Sn3GeO8 [Pmmm], +1% biaxial strain in the (010) plane | PBEsol | CBM effective mass 0.16 m_e
orthorhombic indium vanadate, biaxially strained by +2% in the (001) plane | HSE06 | CBM effective mass 1.98 m_e